Calculated properties

HSE06 hybrid DFT predicts that interstitial oxygen near the interface between amorphous HfO$_{2}$ and the underlying amorphous SiO$_{2}$ (interface 2, 2.1 Å inside the a-HfO$_{2}$, the 0 charge state binding to 1 Hf and 1 Si, the -2 state to 2 Hf and 1 Si) (remark: one site in one model; shallow levels aren't counted; the defect moves or rebonds away from this site; its depth differs with its charge) has a stable charge with the Fermi level at the VBM of amorphous HfO2 of 0.00 e and a stable charge with the Fermi level at the CBM of amorphous HfO2 of -2 e.